Simulation summary

B2GP-PLYP-D3(BJ)//ωB97X-D3(BJ) run on gaseous Ga(OEt)2, name: diethoxogallium (remark: not checked against measurements) finished: vertical ionization potential = 8.00 eV, adiabatic IE = 6.97 eV, vertical electron affinity = 1.53 eV, AEA = 2.20 eV, vertical detachment energy of the anion = 2.68 eV
ωB97M-V without VV10//ωB97X-D3(BJ) run on gaseous RuCpCl(CO), name: carbonylchloro(cyclopentadienyl)ruthenium finished: μ_tot = 5.21 D
LAK on r²SCAN geometries run on amorphous 5:1:6 indium-gallium-zinc oxide, In atom (neighbours O at 2.08, 2.12, 2.13, 2.15 and 2.17 Å; nearest metal Zn at 3.02 Å; 4.37 Å from the defect) at an O vacancy holding one H (charge 0; as H on metal; the missing O was bonded to 2 In and 2 Zn; nearest metals In at 1.8 Å, In at 2.0 Å, In at 2.5 Å, Zn at 2.5 Å and Zn at 2.8 Å) (remark: a learned potential made the glass; it may ionize in a larger cell; this form is never the stable one in HSE06) finished: local s spin magnetization inside the PAW sphere = 0.002 electrons, p-electron spin moment of the atom within its PAW sphere = 0.002 electrons, spin-up minus spin-down d occupation in the atom's PAW sphere = 0.001 electrons
r²SCAN with HSE06 band edges run on cubic aluminum phosphide, Ti in an interstitial position, dopant-favourable growth limit, μ_Ti − μ_Ti(elemental) = -1.31 eV (remark: a lower state may be missing; an unsure finite-size correction; not checked against measurements) finished: E_f(q = +4, E_F = E_VBM) = -0.04 eV, E_f(q = +3, E_F = E_VBM) = 0.11 eV
TASK on r²SCAN geometries run on GaAs (F-43m) with S on 1.56% of the As sites (3.4×10²⁰ cm⁻³), periodic array of neutral dopants, at the undoped r2SCAN lattice, no spin-orbit coupling (remark: not checked against measurements; the sampled k-points may miss some valleys) finished: electron Fermi energy (E_F − E_c) with the donors replaced by host atoms and their electrons compensated by jellium = 0.538 eV
rev-vdW-DF2 run on H-passivated 4H-SiC(0001) with one H per top-layer Si atom, band of the bend of SiH bonded to three C (8 modes per cell) at the reacting site before the step Si-H* + SiMe3(NMe2) → Si-SiMe3* + HNMe2, A_cell = 1.0 nm² finished: intensity-weighted band center in the harmonic approximation = 757 cm-1
r²SCAN run on amorphous In-Zn oxide (In:Zn = 1:3), Zn atom (bonded to 3 O; to 4 O without the defect; 2.19 Å from the defect) at an O vacancy (charge 0; the missing O was bonded to 4 Zn; nearest metals Zn at 1.5 Å, Zn at 1.9 Å, Zn at 2.2 Å, Zn at 2.3 Å and Zn at 3.3 Å) (remark: such values missed their lab check; a learned potential made the glass; includes a lasting rearrangement of the glass) finished: C_Q (e²qQ/h) of ⁶⁷Zn = -15.0 MHz, η_Q = 0.81
HSE06 run on a vacancy of O in free-standing monolayer SnO (remark: not checked against measurements) finished: formation energy of the neutral defect relative to gas-phase O2 = 4.09 eV, neutral-state formation energy at the Sn-rich chemical potential limit = 1.74 eV, neutral-state formation energy at the O-rich chemical potential limit = 4.09 eV
r²SCAN+rVV10 run on bare C54-TiSi2(001), reaction HfCl4 → HfCl4* (between the inhibitors) at a full inhibitor layer of bis(dimethylamino)dimethylsilane (bound by SiMe2(NMe2)2 → SiC4H12N* + C2H6N*; 1.3 per nm²), 1.57 nm² cell (remark: not checked against measurements; the slab has a lower form) finished: final-state energy with products adsorbed, relative to reactants at infinite separation = -2.85 eV
r²SCAN-D4/SMD//B3LYP-D4 run on oxidative attack of H2O2 on the Ga–As bond of the Ga(OH)2(H2O)–AsH2 cluster model of GaAs in water, 1 further explicit water, etchant at 1 mol/L, multistep oxidation (remark: this method missed its lab check; B3LYP-D4 and ωB97M-V disagree, so the saddle may be misplaced; the metal has fewer neighbors than in many solids, so may react far more easily than its film; the metal may hold too few waters; ωB97M-V's barriers on metals are below measured ones) finished: Gibbs free energy barrier at 25 °C (largest rise from the reactants or any preceding minimum) = 64.6 kJ/mol, lg(k/s⁻¹) per bond from Eyring theory at 25 °C and c(etchant) = 1 mol/L = 1.5
rev-vdW-DF2 run on AlCu [C2/m, #12], (111) face, outer planes as cut: Cu/AlCu/Cu/Al2 at depths of 0.0/0.3/0.7/1.4 Å, axes: 12.1 × 4.1 × 6.9 Å (remark: not checked against measurements) finished: work function = 4.63 eV
r²SCAN run on indium phosphide [P63mc, #186], intrinsic I_2 fault on the (0001) plane, spacing between periodic images d = 48 Å (remark: not checked against measurements; a shift away from the gap comes only from the repetition) finished: calculated bandgap narrowing = 0.014 eV, ΔE_v relative to the perfect crystal = -0.004 eV, conduction band minimum relative to that of the pristine bulk = -0.017 eV